Computed values

Compound & Symmetry & Case & Functional & Remark & Result \\
\hline
ScF3(100) at its fivefold site & - & reaction Sc* + 3 F* + NMe3(g) → Sc vacancy + ScF3(NMe3)(g) at a top Sc atom (originally bonded to 5 F), 1.62 nm² cell & HSE06-D3(BJ)//r2SCAN+rVV10 & not checked against measurements; includes a rearrangement of the surface; the vacancy's form may be peculiar to r2SCAN+rVV10 & energy of the overall reaction per atom removed 4.19 eV \\
Si(111), with one OH on each top Si atom & - & etch step (*Si)3Si(OH) + H2O(g) + H2O(g) → (*Si)2Si(OH)2 + *SiH + H2O(g) (H2O breaking the Si-Si back bond, with a second H2O as the proton's relay), 1.15 nm² cell & HSE06-D3(BJ)//r2SCAN+rVV10 & its k-points omit Γ, so the gap may be too wide & computed E$_{gap}$ (thin slab, incl. surface states, before reaction) 1.74 eV; highest occupied level of the slab relative to the vacuum level before reaction -4.91 eV; energy of the lowest unoccupied state of the initial slab, referenced to vacuum -3.17 eV; computed band gap E$_{g}$ of the thin slab after reaction (surface states included, any gas-phase product removed) 1.72 eV; vacuum-referenced energy of the slab's highest occupied state after reaction and desorption of any volatile product -5.15 eV; vacuum-referenced energy of the slab's lowest unoccupied state after reaction and desorption of any volatile product -3.43 eV \\
HCOOH adsorbed on germanium (100)-(2×1) with one OH and one H on every dimer, the OH groups lined up on the same side of the row & - & coverage 0.78 per nm², intact & HSE06-D3//r2SCAN+rVV10 & not checked against measurements & adsorption energy, negative when adsorption is favourable -0.81 eV \\
Si vacancy with 3 added H atoms near the HfO$_{2}$/Si(001) interface & - & 3.1 Å into the Si from interface 1, the upper (001) face of Si against HfO2 & HSE06 & one site in one model; not checked against measurements & binding energy (positive if bound) relative to 3 separate atoms of interstitial H 7.9 Å into the Si (Fermi level at the CBM of Si) 5.68 eV \\
MgO & Fm-3m & Os on Mg's site, net spin 2 μB at charge +2 and 1 μB at charge +1 & HISS & such values missed their lab check & vertical luminescence energy for conduction-band electron capture, initial defect charge +2 3.51 eV; E$_{abs}$ for electron photoemission to the conduction band from q = +1 (vertical) 6.01 eV; vertical emission energy for recombination of a valence band hole with the defect in charge state +1 1.80 eV; vertical valence-band-to-defect transition energy, initial charge +2 4.30 eV \\
hydroxylated α-cristobalite SiO$_{2}$(101) (4.9 OH/nm², single silanols) & - & etch step (*CH2)SiF2(CH3) + HF(g) + NH3(g) → *CH3 + NH3(g) + SiF3(CH3)(g) (HF breaking the last Si-C back bond, with NH3 as the proton's relay), 1.63 nm² cell & rev-vdW-DF2//r2SCAN+rVV10 & not checked against measurements; a proton is already shared or passed in the adsorbed state & co-adsorption energy of the two reactant molecules (negative if bound) -1.67 eV \\
gaseous InClI & - & name: chloroiodoindium & binary-encounter-Bethe (BEB) theory on G0W0 levels//ωB97X-D3(BJ) & not checked against measurements & electron-impact TICS at 70 eV 13.3 Å²; electron-impact TICS at 100 eV 12.5 Å²; electron-impact TICS at 200 eV 9.56 Å²; electron-impact TICS at 500 eV 5.55 Å²; electron-impact TICS at 1000 eV 3.37 Å² \\
bare Al(110) slab & - & recoil ejection of Al from the surface, kick along the outward normal to the Al atom, which has 11 Al-Al bonds to the surface and lies 1.28 Å below the highest atom, 0.90 nm² cell at 0 K, one trajectory after a recoil of 5.462 eV & r2SCAN molecular dynamics & - & pull-back force on Al at 8.59 fs 1.24 eV/Å; pull-back force on Al at 17.82 fs 0.77 eV/Å; pull-back force on Al at 25.88 fs 0.10 eV/Å; pull-back force on Al at 35.66 fs 0.21 eV/Å; pull-back force on Al at 43.9 fs 0.68 eV/Å; pull-back force on Al at 54.2 fs 1.06 eV/Å \\
clean (111) surface of platinum & - & surface Pt atom (bonded to 9 Pt, and to Cl of the adsorbate; level with the adsorbate-free surface's top heavy atom; one of 6 alike) beside reacted Cl2 (split into 2 × Cl (on Pt)), coverage 0.94 per nm² & RPBE ΔSCF on r2SCAN+rVV10 geometries & other products may be lower & Pt 4f7/2 binding energy (referenced to the Fermi level, calibrated to one measured line) 70.93 eV; Pt 4f7/2 binding energy shift relative to the substrate peak -0.13 eV \\
gaseous Ta(NEt2)3 & - & name: tris(diethylamido)tantalum & G0W0@ωB97X-D3(BJ)//ωB97X-D3(BJ) & not checked against measurements & ionisation energy of occupied level 7, counted from the highest, degenerate levels grouped 12.1 eV; ionisation energy of occupied level 8, counted from the highest, degenerate levels grouped 12.5 eV; ionisation energy of occupied level 9, counted from the highest, degenerate levels grouped 13.0 eV; ionisation energy of occupied level 10, counted from the highest, degenerate levels grouped 13.2 eV; ionisation energy of occupied level 11, counted from the highest, degenerate levels grouped 13.4 eV; ionisation energy of occupied level 12, counted from the highest, degenerate levels grouped 13.7 eV \\
am-Ga$_{2}$O$_{3}$ & - & O atom (neighbours Ga at 1.83 Å (which has 4 O), Ga at 1.85 Å (4 O), Ga at 1.86 Å (5 O); 2.79 Å from the defect) at an O vacancy (charge +2; the missing O was bonded to 2 Ga; nearest metals Ga at 2.5 Å, Ga at 2.9 Å, Ga at 3.2 Å, Ga at 3.4 Å and Ga at 3.6 Å), 1 eV broadening, energy scale calibrated to ZnO's measured peak & r2SCAN with a full core hole & not checked against measurements; a learned potential made the glass; includes a lasting rearrangement of the glass & O K-edge absorption cross section at the 1st of 3 peaks 1.52 Mb; O K-edge XANES peak height (absolute cross section, 2nd of 3 peaks) 1.00 Mb; O K-edge XANES intensity at the top of peak 3 of 3 (as a cross section) 0.74 Mb \\
indium gallium oxide (amorphous, 2 In per 1 Ga) & - & O atom (bonded to 3 In and 1 Ga; 2.60 Å from the defect) at an O vacancy (charge 0; the missing O was bonded to 2 In and 1 Ga; nearest metals In at 1.9 Å, In at 2.1 Å, Ga at 2.2 Å, In at 3.6 Å and In at 3.6 Å) & r2SCAN & not checked against measurements; a learned potential made the glass; it may ionize in a larger cell; with the core hole its sign may differ & initial-state ΔBE(O 1s) vs. the O mean in the defect-free film 0.51 eV; initial-state O 1s core-level shift (CLS) from the same atom's binding energy in the pristine structure 0.51 eV \\
InGaZnO$_{4}$ in the R3m structure with 25% Pb occupancy of the Zn positions (dopant density 3.1×10²¹ cm⁻³) & - & crystal with Ga and Zn in separate layers, periodic array of neutral dopants, at the undoped r2SCAN lattice, site symmetry m, no spin-orbit coupling & HSE06 on r2SCAN geometries & not checked against measurements; the host is distorted throughout the cell; the conduction band edge is ill-defined & dopant-induced shift of the lowest CBM sublevel -1.991 eV; unfolded spectral weight of the lowest component of the split conduction band minimum 46 %; dopant-induced shift of the second-lowest CBM sublevel 0.954 eV; spectral weight of the second-lowest sublevel of the split CBM 52 % \\
gaseous MnMe(CO)3 & - & name: tricarbonyl(methyl)manganese & CCSD(T)//ωB97X-D3(BJ) & not checked against measurements; spin-contaminated & vertical detachment energy of the anion 2.00 eV \\
bimolecular gas-phase abstraction step GeH$_{3}$ + GeCl$_{4}$ → GeH$_{3}$Cl + GeCl$_{3}$ & - & - & transition-state theory with Eckart tunneling on CCSD(T)//ωB97X-D3(BJ) & this method's rates of abstraction were about tenfold off measurements; its basis overbinds saddles with such heavy atoms, so the barrier is probably too low & common logarithm of the high-pressure limiting rate coefficient in cm³ molecule⁻¹ s⁻¹ at 100 °C -17.9; common logarithm of the high-pressure limiting rate coefficient in cm³ molecule⁻¹ s⁻¹ at 200 °C -16.7; common logarithm of the high-pressure limiting rate coefficient in cm³ molecule⁻¹ s⁻¹ at 300 °C -16.0; common logarithm of the high-pressure limiting rate coefficient in cm³ molecule⁻¹ s⁻¹ at 400 °C -15.4 \\
rutile SnO$_{2}$ & P4$_{2}$/mnm & In-on-Sn substitution paired with a Sb-on-Sn substitution ($\mathrm{In_{Sn}}$–$\mathrm{Sb_{Sn}}$), charge +1, spin 1/2, about Cs symmetry, nucleus: Sn with 6 O at 2.04 to 2.12 Å, 4.88 Å from the atom with the most spin, mean of 2 alike & r2SCAN on HSE06 geometries & - & site spin magnetisation (Voronoi-cell integration) 0.000 electrons \\
amorphous In-Ga-Zn-O (In:Ga:Zn = 2:1:3) & - & Zn atom (bonded to 5 O; 3.57 Å from the defect) at an O vacancy holding two H (charge +2; as one H on metal and a hydroxyl; the missing O was bonded to 3 In and 1 Zn; nearest metals In at 2.0 Å, Zn at 2.3 Å, In at 2.4 Å, In at 2.8 Å and Zn at 2.8 Å) & r2SCAN & such values missed their lab check; a learned potential made the glass; the sign means little, as η is near 1 & C_Q(⁶⁷Zn) -14.6 MHz; EFG asymmetry parameter η 0.98 \\
Ru$_{2}$Al$_{3}$ & I4/mmm & Na-on-Al substitution ($\mathrm{Na_{Al}}$), the lowest of the inequivalent sites, rich limits set by the pure elements or spontaneous vacancies, ignoring other compounds & PBEsol on r2SCAN geometries & not checked against measurements & heat of solution of bulk sodium at the Ru-rich limit 2.52 eV; heat of solution of bulk sodium at the Al-rich limit 3.64 eV \\
aqueous-phase reaction in which H$_{2}$SO$_{5}$ oxidizes the Ge-H bond of a Ge(SiH$_{3}$)$_{3}$-H cluster used to model SiGe & - & 3 further explicit waters, etchant at 1 mol/L, its parts already together, one-step oxidation & ωB97M-V/C-PCM//B3LYP-D4 & this method missed its lab check; probably too high, as this functional overestimates saddles with a long O-O bond & Gibbs free energy of activation relative to the separated reactants at 25 °C (Ge–O and H–O forming, Ge–H and O–O breaking, 2 H transferred) 137.4 kJ mol⁻¹ \\
monoclinic ZrO$_{2}$ & - & Tc-on-Zr substitution ($\mathrm{Tc_{Zr}}$), charge 0, spin 3/2, about C1 symmetry, nucleus: O with 3 Zr at 2.08 to 2.16 Å, 2.77 Å from the atom with the most spin & HSE06 & - & PAW-sphere p spin population of the atom 0.021 electrons \\
RuCp2 adsorbed on Ru(10-15) precovered with 8.9 NH per nm² & - & 1.69 nm² cell & RPBE//rev-vdW-DF2 & the same calculation in rev-vdW-DF2 missed its lab check on clean surfaces & surface binding energy of the adsorbate, E$_{b}$ (negative if bound) 0.38 eV \\
amorphous In-Zn oxide (In:Zn = 1:2) & - & O atom (neighbours Zn at 1.95 Å (which has 4 O), In at 2.02 Å (5 O), In at 2.04 Å (4 O); 2.39 Å from the defect) at an O vacancy (charge +2; the missing O was bonded to 3 In and 1 Zn; nearest metals In at 2.3 Å, Zn at 2.5 Å, In at 2.7 Å, In at 3.2 Å and In at 3.3 Å), 1 eV broadening, energy scale calibrated to ZnO's measured peak & LAK with a full core hole on r2SCAN geometries & such values missed their lab check; a learned potential made the glass & E$_{onset}$ (O K-edge, σ = 0.25 Mb) 531.27 eV; centroid energy of the O K-edge absorption spectrum between 528 and 548 eV 538.29 eV; location of the 1st of 2 maxima in the O K-edge absorption cross-section 532.9 eV; energy of the 2nd of 2 peaks in the O K-edge XANES 536.4 eV \\
gallium zinc oxide (amorphous, 2 Ga per 1 Zn) & - & O atom (neighbours Ga at 1.83 Å (which has 4 O), Ga at 1.88 Å (4 O), Ga at 1.94 Å (3 O); 3.88 Å from the defect) at an O vacancy holding one H (charge -1; as H on metal; the missing O was bonded to 2 Ga and 2 Zn; nearest metals Ga at 1.6 Å, Ga at 2.1 Å, Zn at 2.4 Å, Zn at 3.3 Å and Zn at 3.4 Å) & LAK ΔSCF on r2SCAN geometries & not checked against measurements; a learned potential made the glass; metals trap two of the electrons; includes a lasting rearrangement of the glass; without the cell's charged background, about 0.2 eV higher per unit of positive charge & O 1s core-level shift (CLS) from the mean O binding energy in the pristine film -0.17 eV \\
NbSi$_{2}$ & P6$_{2}$22 & Ge diffusion via vacancies, on Si's site, paired with a vacancy of Si & r2SCAN & this method missed its lab check & extrinsic diffusion activation energy (fixed vacancy concentration) 0.65 eV \\
transition state of the gas-phase oxidative addition Rh(Me-amd)(CO)2 + PH3 → RhH(Me-amd)(PH2)(CO)2 & - & singlet path; Me-amd: N,N'-dimethylacetamidinate & ωB97X-D3(BJ) & - & modulus of the imaginary frequency ω‡ 133 cm-1; overall charge on the first reactant's atoms by Hirshfeld (stockholder) partitioning 0.05 e \\
BAs & F-43m & in compression along [110], other stresses relaxed & r2SCAN & - & lateral strain normal to both the load axis and [001] at 22% axial compression 10.1 % \\
Cl-modified monolayer MoS$_{2}$ (2.9 Cl/nm²) & - & recoil ejection of Cl from the surface, kick along the outward normal to the Cl atom, which has 2 Cl-Mo bonds to the surface and lies 4.29 Å below the highest atom, 1.40 nm² cell at 0 K, one trajectory after a recoil of 4.789 eV & r2SCAN molecular dynamics & - & maximum attractive force on the departing Cl atom 2.38 eV/Å; Cl rise at F$_{max}$ 0.95 Å; trajectory angle to the surface normal upon detachment of the chlorine 21 °; in-plane kinetic energy of Cl on leaving the surface 0.04 eV; kinetic energy of the substrate when Cl clears the surface 0.49 eV; Δr$_{max}$ of the slab atoms as the ejected Cl comes clear 1.21 Å \\
alpha-Al2O3 & R-3c & Hf on Al's site next to Si on Al's site, charge +1, spin 1/2, about C3 symmetry, nucleus: Al with 6 O at 1.81 to 2.01 Å, 3.8 Å from the atom with the most spin, mean of 3 alike & HSE06 & this charge is never the stable one; the isotropic part lacks core polarization & a$_{iso}$(²⁷Al) 9.37 MHz; axial part b of the aluminum-27 hyperfine interaction (A∥ = A$_{iso}$ + 2b) 0.91 MHz \\
gas-phase protolysis RuCp2 + PH3 → Ru(PH2)Cp + CpH & - & - & transition-state theory with Eckart tunneling on PW6B95-D3(BJ)//ωB97X-D3(BJ) & the same calculation in ωB97M-V missed its lab check on rates; another path may be far faster & common logarithm of the high-pressure limiting rate coefficient in cm³ molecule⁻¹ s⁻¹ at 100 °C -41.7; common logarithm of the high-pressure limiting rate coefficient in cm³ molecule⁻¹ s⁻¹ at 200 °C -34.8; common logarithm of the high-pressure limiting rate coefficient in cm³ molecule⁻¹ s⁻¹ at 300 °C -30.8; common logarithm of the high-pressure limiting rate coefficient in cm³ molecule⁻¹ s⁻¹ at 400 °C -28.0 \\
Zr & P6$_{3}$/mmc & (10-11) cleavage, cut between atomic planes 2.06 Å apart & r2SCAN & r2SCAN probably overstates the clean faces' magnetism & rigid-body separation energy E$_{sep}$ at a crack opening of 1.05 Å 1.262 J/m2; rigid-body separation energy E$_{sep}$ at a crack opening of 1.4 Å 1.777 J/m2; rigid-body separation energy E$_{sep}$ at a crack opening of 1.9 Å 2.386 J/m2; rigid-body separation energy E$_{sep}$ at a crack opening of 2.6 Å 2.970 J/m2; rigid-body separation energy E$_{sep}$ at a crack opening of 3.6 Å 3.369 J/m2; unrelaxed cleavage energy at full separation 3.517 J/m2 \\
plasma-free ALD of copper onto Cu(111) with sequential [Cu(iPr-amd)]2 and then O$_{2}$ exposures & - & doses: 10 Pa for 2 s then 100 Pa for 10 s, with 5 s purges, iPr-amd: N,N'-diisopropylacetamidinate & a mean-field microkinetic model on optB88-vdW//rev-vdW-DF2 (worse than guessing on published processes) & this model missed its lab check; the growth of metal is probably false, as such processes give oxides; the precursor already loosens a ligand as it lands; the model has no sink for the precursor's carbon, so any that stays limits growth; saturation is unsure, as dense layers rebuild the surface; unlimited, CVD-like growth from an endless supply of gas, with solid C favoured & net Cu loading per cycle at T = 400 °C 35000 atoms/nm² \\
freestanding (001)-oriented monoclinic ZrO$_{2}$ (P21/c) thin film with a thickness of 6 cation layers & - & 2×1 cell, bare, doped with 1 Y for Zr and 1 interstitial H per 54 Å² cell, dopants in the outermost cation layer & r2SCAN+rVV10 & not checked against measurements & average effective coordination number of Y 4.7; mean yttrium bond length ⟨d⟩ 2.202 Å; average q$_{Bader}$(Y) 2.24 e; minimum separation d$_{min}$ between yttrium and hydrogen atoms 3.08 Å; average change in bond vectors far from the dopants 0.01 Å \\